## MgAg2TiS4 [I-4]
r2SCAN+D3(BJ)-ATM results
remark: doubtful
CBM effective mass: 1.23 m₀

## Sc2YAlO6 [R-3]
GGA-PBEsol results
CBM effective mass: 1.74 m₀

## K2TaSCl5 [#107]
GGA-PBEsol results
remark: doubtful
CBM effective mass: 1.29 m₀

## Ca2WSeO8 [#82]
r²SCAN results
CBM effective mass: 1.15 m₀

## Ga2AlAsSb2 [#44]
r²SCAN results
remark: doubtful
CBM effective mass: 0.21 m₀

## Mg2SiGePSb3 [P1]
PBEsol+D3(BJ) results
CBM effective mass: 0.34 m₀

## Al2B4As3PSb2 [#8]
MVS results
remark: doubtful
CBM effective mass: 0.31 m₀

## CdInGaSe2Te2 [#5]
DFT-LDA results
CBM effective mass: 0.10 m₀

## GaVO4 [Cmcm]
GGA-PBEsol results
remark: doubtful
CBM effective mass: 2.89 m₀

## In2Al4AsP3Sb2 [C2]
TPSS results
CBM effective mass: 0.13 m₀

## KMgBiCl6 [P312]
LMBJ results
remark: doubtful
CBM effective mass: 2.67 m₀

## Na2In3Br4Cl [#12]
BLYP results
remark: doubtful
CBM effective mass: 0.56 m₀